First-principles data

With r²SCAN, we obtain for Mg5 Rh4 Y9 in P4/mmm, tetragonal an E<sub>f</sub> of -0.49 eV per atom. Calculations on ordered Zr<sub>0.5</sub>Ti<sub>1.5</sub>Ni in C2/m, monoclinic with r²SCAN yield an E<sub>f</sub> of -0.21 eV per atom.